Calculations on Mn4(PO4)3 in P-1 with r²SCAN+U yield an average Bader volume of Mn of 10.8 Å^3, an average Bader volume of P of 2.8 Å^3 and an average Bader volume of O of 15.6 Å^3.
With r2SCAN, we obtain for KAgCr2O7 in Pnma a valence-band separation E$_{v1}$ − E$_{v2}$ of 0.00 eV.
Calculations on intermetallic Cu$_{11}$Zn in No. 10 with r2SCAN yield a mean atomic volume of 12 Å^3/atom.
With r²SCAN+rVV10, we obtain for the potassium thallium indium iodide KTl$_{3}$In$_{2}$I$_{6}$ in No. 12 a V$_{zz}$ at the K nucleus of 0.063 ×10²¹ V/m², a K quadrupolar asymmetry parameter η$_{Q}$ of 0.07, a magnitude of C$_{Q}$(K) of 0.091 MHz, a frequency of the uppermost K NQR line of 0.046 MHz, a V$_{zz}$ at the In nucleus of 0.051 ×10²¹ V/m² and an In quadrupolar asymmetry parameter η$_{Q}$ of 0.07.